{"compound": "Hdmap adsorbed on Al/Cu-terminated θ-CuAl2(101)", "system": "Hdmap: 1-dimethylamino-2-propanol", "method": "detailed balance with unit sticking on r²SCAN+rVV10//rev-vdW-DF2", "remark": "the same calculation in rev-vdW-DF2 missed its lab check on binding energies", "log10 of the desorption rate constant in s⁻¹ (200 °C)": 1.7, "log10 of the desorption rate constant in s⁻¹ (300 °C)": 4.6, "log10 of the desorption rate constant in s⁻¹ (400 °C)": 6.5}
{"compound": "AlH2I on Al/Cu-terminated η2-CuAl(001) (axis setting b < c < a)", "method": "detailed balance with unit sticking on rev-vdW-DF2", "remark": "this method missed its lab check on binding energies", "log10 of the desorption rate constant in s⁻¹ (200 °C)": -5.4, "log10 of the desorption rate constant in s⁻¹ (300 °C)": -1.4, "log10 of the desorption rate constant in s⁻¹ (400 °C)": 1.3}
{"compound": "Ni(Me-amd)2 adsorbed on Ni/Si-terminated NiSi(010) (axes b < a < c)", "system": "Me-amd: N,N'-dimethylacetamidinate", "method": "detailed balance with unit sticking on optB88-vdW//rev-vdW-DF2", "remark": "the same calculation in rev-vdW-DF2 missed its lab check on binding energies; the surface itself rearranges; some starts fell apart, so it may be short-lived", "log10 of the desorption rate constant in s⁻¹ (200 °C)": -28.9, "log10 of the desorption rate constant in s⁻¹ (300 °C)": -20.1, "log10 of the desorption rate constant in s⁻¹ (400 °C)": -13.9}
{"compound": "NHNH adsorbed on Ir(100)", "method": "detailed balance with unit sticking on optB88-vdW//rev-vdW-DF2", "remark": "the same calculation in rev-vdW-DF2 missed its lab check on binding energies", "log10 of the desorption rate constant in s⁻¹ (200 °C)": -14.7, "log10 of the desorption rate constant in s⁻¹ (300 °C)": -9.0, "log10 of the desorption rate constant in s⁻¹ (400 °C)": -5.0}